Calculations on the aqueous cleavage of the Ge-S bond of Ge(OH)3-SGeH3 (a cluster model of sulfur-passivated germanium) by H3PO4 (3 further explicit waters, etchant at 1 mol/L, associative path) with LC-ωPBE-D3(BJ)/SMD//B3LYP-D4 (remark: this method missed its lab check) yield a G_rel of the reactant complex (RC) at 25 °C, with the infinitely separated reactants set to zero of 19.6 kJ mol⁻¹.